When substitutional N at the O site in amorphous InGaZnO<sub>4</sub> (at an O site originally bonded to Ga at 1.90 Å, Zn at 2.13 Å, In at 2.18 Å, In at 2.25 Å) is calculated with HSE06 hybrid DFT (remark: a learned potential made the glass; not checked against measurements, and a related check on crystals missed; a single hole may be bound too weakly; one site in one model), the transition level ε(+/0) measured down from the CBM is 0.96 eV, the transition level ε(0/-) measured down from the CBM is 1.01 eV, the transition level ε(+/0) measured from the VBM is 1.62 eV and the transition level ε(0/-) measured from the VBM is 1.57 eV. When oxygen vacancy in amorphous indium–gallium oxide (In:Ga atomic ratio 3:1) (180-atom sample no. 7) is calculated with HISS (remark: a learned potential made the glass; not checked against measurements), the E<sub>CBM</sub> − ε(+2/0), each charge state in its own ground-state site is -0.25 eV. We ran HSE06 hybrid DFT on oxygen vacancy in amorphous In–Ga–Zn–O (In:Ga:Zn = 1:1:2) (mean over 4 sites with 2 In + 2 Zn around the O site) (remark: a learned potential made the glass; not checked against measurements; the RPA puts such levels lower in energy; some of its traps are shallow in r2SCAN, and may ionise in a larger cell) and found that its transition level ε(2+/0) measured down from the CBM is 0.16 eV. When O at an interstitial site in amorphous In-Ga-Zn oxide (In:Ga:Zn = 10:1:1 at. ratio) (at a site where it rests at charge 0 as a peroxide ion, with O bonded to Ga at 1.86 Å, In at 2.40 Å, and O bonded to Zn at 2.19 Å, In at 2.20 Å, In at 2.22 Å) is calculated with HSE06 hybrid DFT (remark: a learned potential made the glass; not checked against measurements, and a related check on crystals missed; a single hole may be bound too weakly; one site in one model), the transition level ε(0/-) measured down from the CBM is 1.08 eV, the transition level ε(-/2-) measured down from the CBM is 0.75 eV, the transition level ε(0/-) measured from the VBM is 1.14 eV and the transition level ε(-/2-) measured from the VBM is 1.48 eV. We ran HSE06 hybrid DFT on the F_O defect in a-In-Ga-O (In/Ga = 2/1) (at an O site originally bonded to Ga at 1.83 Å, In at 2.03 Å, In at 2.11 Å) (remark: a learned potential made the glass; not checked against measurements; one site in one model; the ion has left its site, so it's more like an interstitial near a neutral vacancy) and found that its transition level ε(+/-) measured down from the CBM is -0.98 eV. We ran r2SCAN meta-GGA on the N_O defect in a-In-Zn-O (In/Zn = 5/1) (at an O site originally bonded to Zn at 1.87 Å, Zn at 1.91 Å, In at 2.03 Å) (remark: a learned potential made the glass; not checked against measurements, and a related check on crystals missed; a single hole may be bound too weakly; one site in one model) and found that its transition level ε(+/0) measured down from the CBM is 0.17 eV and its transition level ε(+/0) measured from the VBM is 0.86 eV. When amorphous indium gallium oxide (In:Ga = 1:1 in atomic ratio) with interstitial oxygen (at a site where it rests at charge 0 as a peroxide ion, with O bonded to Ga at 1.90 Å, In at 2.18 Å, In at 2.53 Å, and O bonded to In at 2.13 Å, In at 2.43 Å) is calculated with DD-PBE0 (remark: a learned potential made the glass; not checked against measurements, and a related check on crystals missed; a single hole may be bound too weakly; one site in one model), the transition level ε(0/-) measured down from the CBM is 1.12 eV, the transition level ε(-/2-) measured down from the CBM is 1.55 eV, the transition level ε(0/-) measured from the VBM is 2.38 eV and the transition level ε(-/2-) measured from the VBM is 1.95 eV. We ran r2SCAN meta-GGA on self-trapped holes (a peroxide at charge +2) in amorphous In-Ga-Zn oxide (In:Ga:Zn = 5:1:3) (on atoms within a few Å of an O site at the top of the valence band, originally bonded to Zn at 1.90 Å, Zn at 1.94 Å, Zn at 1.95 Å, In at 2.64 Å) (remark: a learned potential made the glass; not checked against measurements, and a related check on crystals missed; one site in one model) and found that its transition level ε(2+/0) measured down from the CBM is 0.96 eV and its transition level ε(2+/0) measured from the VBM is 0.12 eV.